monoclinic ZrTi2Nb6 (space group C2/m) was studied in DFT (PBEsol), where its volume per atom equals 17.7 A^3/atom.
Within r2SCAN meta-GGA, tetragonal Ga3Al3P4As2 (space group P-4m2) is found to have a lattice parameter along the a axis of 3.917 angstrom and a cell length c of 16.58 angstrom.